{"formula": "clean GaAs(110) surface", "case": "reaction Mg(C5H5)2(g) → MgC5H5* + C5H5* (dissociative adsorption; MgC5H5 goes to the As atom and C5H5 to the Ga atom) at two bonded surface atoms (bare Ga and bare As), cell cross-section 1.35 nm² parallel to the surface", "xc": "RPBE//r2SCAN+rVV10", "remark": "r2SCAN+rVV10 missed its lab check on barriers; the saddle covers only part of the step", "energy barrier measured from the adsorbed state [eV]": 0.74, "apparent barrier referenced to separated reactants [eV]": 1.05, "backward reaction barrier [eV]": 0.45, "max(Ej − Ei) over all states i and later states j of the reaction path [eV]": 1.05}
{"formula": "Ru(dmbd)(CO) adsorbed on Ru(10-15)", "case": "dmbd: 2,3-dimethylbutadiene", "xc": "rev-vdW-DF2", "remark": "this method missed its lab check", "formation energy taking Ru(s), CH₄(g), H₂O(g) and H₂(g) as the reference states [eV]": 3.97}
{"formula": "the product complex of the gas-phase ligand exchange MoOCl3 + Al(CH3)3 → MoO(CH3)Cl2 + Al(CH3)2Cl", "case": "doublet", "xc": "ωB97X-D3(BJ)", "molybdenum–chlorine distance for the bond that the reaction cleaves [Å]": 2.49, "Mayer bond order of the Mo–Cl bond broken in the reaction": 0.59, "aluminum–carbon distance for the bond that the reaction cleaves [Å]": 4.89, "Mayer bond order of the Al–C bond broken in the reaction": 0.00, "Mo–C distance (bond formed in the reaction) [Å]": 2.11, "Mayer bond order of the new Mo–C bond made by the reaction": 1.09}
{"formula": "amorphous hydrogenated silicon carbonitride (a-SiCN:H) containing 39 at.% hydrogen (Si₃₆N₂₂C₂₈H₅₄ model)", "case": "reaction Si-CH3 + CH3OH → Si-OCH3 + CH4 of one molecule with one Si-CH3 bond, for a single 1.86 Å bond selected for a low-lying final state, target Si attached to 1 H, 2 N and 1 C, leaving C to 3 H and 1 Si at 105°, 107° and 120° to the bond", "xc": "PBE0-D3(BJ) on r2SCAN+rVV10 geometries", "remark": "the same calculation in r2SCAN+rVV10 missed its lab check on reaction energies; the glass is a bond-switching model", "reaction energy ΔE (from the isolated molecule and bare glass, byproduct released as gas, negative if favorable) [eV]": -1.43}
{"formula": "reduced-density amorphous InGaZnO₄ (ρ = 5.24 g cm⁻³)", "case": "O atom (bonded to 2 In and 1 Ga; 3.62 Å from the defect) at interstitial H (charge -1; as a hydroxyl; nearest metals Ga at 2.5 Å, In at 2.6 Å, Zn at 2.8 Å, In at 3.0 Å and In at 3.1 Å)", "xc": "LAK on r2SCAN geometries", "remark": "such values missed their lab check; a learned potential made the glass; metals trap two of the electrons, and in HSE06 such forms are almost never as stable as charge +1", "¹⁷O quadrupolar coupling constant C_Q [MHz]": 3.99}
{"formula": "unfunctionalized Cu₂O(111)", "case": "ordered monolayer of the amine C6H7N (R-NH2 → RNH2*, R = phenyl)", "xc": "BEEF-vdW on rev-vdW-DF2 geometries", "remark": "this kind of calculation missed its lab check; a non-stoichiometric surface may be more stable; at one density or more, not every molecule is bonded to the surface; at one density or more, includes a rearrangement of the surface", "packing density with the lower energy per molecule (3.23 vs. 4.84) [molecules/nm²]": 3.23}
{"formula": "4H-SiC", "case": "C vacancy, polytype 4H, cubic (k) C site, charge state +2, N_def = 1E20 cm^-3, direction-averaged, carrier scattering of phonons omitted", "xc": "PBEsol (partly with r2SCAN force constants) + T-matrix and Boltzmann transport", "remark": "the same calculation in r2SCAN missed its lab check on dopants that give free carriers; the defect's scattering is probably a little low; from a small supercell, whose images affect the defect strongly; a lower structure may have been missed; this charge state may not be the stable one", "lattice thermal conductivity κL at 200 K [W/mK]": 285, "lattice thermal conductivity κL at 400 K [W/mK]": 125, "lattice thermal conductivity κL at 600 K [W/mK]": 85.9}
{"formula": "the gas-phase dissociative ionization e⁻ + GeHEt2 → GeEt2⁺ + H + 2 e⁻", "xc": "B2GP-PLYP-D3(BJ)//ωB97X-D3(BJ)", "remark": "not checked against measurements", "thermochemical reaction threshold ΔE(0 K) [eV]": 9.81}
{"formula": "substitutional Ir on the W site in amorphous WN", "case": "avg. over sites", "xc": "RPBE on r2SCAN geometries", "remark": "not checked against measurements; a learned potential made the glass; sites were chosen for an easy hop of the host's atom", "energy barrier for hopping into an adjacent W vacancy [eV]": 0.96}
{"formula": "solid C6H18Ge2S (SMILES [CH3][Ge]([CH3])([CH3])[S][Ge]([CH3])([CH3])[CH3])", "case": "molecular crystal, space group C2/c, 2 formula units per primitive cell, hypothetical packing copied from the Si analogue", "xc": "PBE0-D4//rev-vdW-DF2", "remark": "the same calculation in rev-vdW-DF2 missed its lab check on differences between like compounds", "ΔE_sub (static, no vibrations) [kJ/mol]": 77.7, "enthalpy of sublimation at 298 K [kJ/mol]": 72.9, "D4 dispersion correction to the static sublimation energy [kJ/mol]": 83.2}
{"formula": "Mo(C₆H₆)₂/Si(100)-(2×1)-Cl (one Cl bonded to each dimer atom)", "case": "coverage 0.85 × 10¹⁴ cm⁻², molecular state", "xc": "rev-vdW-DF2//r2SCAN+rVV10", "remark": "not checked against measurements; the gap nearly closes, so it's sensitive to the cell and method", "E_slab+ads − E_slab − E_ads,free [eV]": -0.83}
{"formula": "bare α-MoO3(010)", "case": "recoil ejection of O from the surface, PKA: outermost O with 1 O–Mo bond to the surface, direction: outward normal, cell: 1.29 nm², temperature: 0 K", "xc": "DFT-r2SCAN", "r(O–Mo) of the bond to the substrate prior to the kick [Å]": 1.69, "Bader charge on the kicked O atom before the kick [e]": -0.60, "mean Bader charge ⟨q_Mo⟩ of its bonding partners before the recoil [e]": 2.46}
{"formula": "the gas-phase dissociation HNO3 → HONO + O", "case": "parent molecule: nitric acid", "xc": "CCSD(T)//ωB97X-D3(BJ)", "remark": "not checked against measurements", "dissociation energy at 0 K [eV]": 3.04}
{"formula": "amorphous SiO₂ with 4.1 OH/nm²", "case": "inhibitor layer of pyridine (bound by pyridine → pyridine*), supercell area 1.45 nm², surface density 0.7 molecules per nm²", "xc": "transition-state theory on HSE06-D3(BJ)//r2SCAN+rVV10", "remark": "r2SCAN+rVV10 missed its lab check on layers' densities and losses; one patch of a glass that a learned potential made; the slab has a lower form; this layer may not form", "common logarithm of k_des in s⁻¹ for the molecularly adsorbed species leaving intact at 150 °C": 2.5, "common logarithm of k_des in s⁻¹ for the molecularly adsorbed species leaving intact at 250 °C": 5.3, "common logarithm of k_des in s⁻¹ for the molecularly adsorbed species leaving intact at 350 °C": 7.1, "common logarithm of k_des in s⁻¹ for the molecularly adsorbed species leaving intact at 450 °C": 8.4}
{"formula": "an isolated pair of neutral Cr and Sb atoms", "case": "lowest electronic state found, the interaction energy over the bare nuclei's repulsion", "xc": "scalar-relativistic r2SCAN", "remark": "not checked against measurements", "interatomic screening function at 1.3 Å separation": 0.00351, "interatomic screening function at 1.4 Å separation": 0.00248, "interatomic screening function at 1.5 Å separation": 0.00173, "interatomic screening function at 1.6 Å separation": 0.00119, "interatomic screening function at 1.8 Å separation": 0.000464, "interatomic screening function at 2 Å separation": 7.24e-05}
{"formula": "the gas-phase dissociative ionization e⁻ + tBuBr → tBu + Br⁺ + 2 e⁻", "case": "parent molecule: tert-butyl bromide", "xc": "r2SCAN-D4//ωB97X-D3(BJ)", "thermochemical reaction threshold ΔE(0 K) [eV]": 14.58}